First-principles data

Calculations on Ge2SiN4 (P21/m) with PBE+D3(BJ) yield a calculated band gap of 2.7 eV.
Calculations on Pd4Te3SeS4 (P1) with PET-OMAD-S+D3(BJ) (machine-learned potential) (remark: doubtful: it relaxed to a cell whose proportions differ from the given one's by over 8%) yield a ΘD (elastic) of 225.1 K.
With rev-vdW-DF2, we obtain for the neutral Cd vacancy (V_Cd) in CdMgSSe (P3m1) (36-atom simulation cell) (remark: doubtful: the moment doesn't fit the electron count, so bands are partly filled on this k-mesh) a net magnetic moment of the simulation cell (spin only) of 0.815 μB and a largest on-site spin moment of 0.108 μB.
Calculations on the (111) facet of Cu2Co (Fm-3m) (d_slab = 9.6 Å) with DFT-PBE (remark: doubtful: the cells may differ in a second way, such as a distortion that only some of them made, so their differences needn't come from the stated change) yield a γ_surf of 0.2 J/m².
With DFT-PBE, we obtain for Ga3As2Sb (I-4m2) a unit-cell edge length a of 4.192 Å, a lattice parameter c of 17.70 Å, a ρ of 5.132 g/cm^3, a mean distance to the closest neighbouring atom of 2.545 Å and a shortest nearest-neighbor distance of 2.525 Å.
Calculations on the (010) surface of CuSc (Cmcm) (9.9 Å film) with DFT-PBE yield a near-Fermi-level density of states (DOS, window half-width ≈ 0.2 eV) of 0.908 states/eV per atom.
With vdW-DF-C09, we obtain for neutral interstitial Cu (Cu_i) in SiGe (P3m1) (Ge-rich limit, 32-atom supercell) (remark: doubtful: it includes the strain energy of another functional's geometry) a formation enthalpy of 1.7 eV.
With DFT-PBE, we obtain for the (010) facet of AlGa2P3 (Imm2) (d_slab = 5.8 Å) an E_vac − E_VBM of 5.6 eV.
Calculations on a sheet of Janus PtSSe (1-layer slab) with DFT (r2SCAN) (remark: doubtful) yield an E_vac − E_VBM of 6.6 eV.
Calculations on the (11-20) surface of Al2O3 (R3m) (7.5 Å film) with DFT (r2SCAN) yield an E_vac − E_VBM of 7.0 eV.
Calculations on a (110) film of aluminum nitride (with a thickness of about 11 Å) with hybrid DFT (HSE06) yield an E_vac − E_VBM of 6.5 eV.
Calculations on the neutral Se vacancy (V_Se) (site 2 of 3) in Ga2In2SSe3 (P3m1) (32-atom supercell, +1% in-plane biaxial strain, (0001)-oriented in the ordered crystal's frame, pure-element reservoirs) with SevenNet-0+D3(BJ) (machine-learned potential) yield a formation enthalpy of 2.3 eV.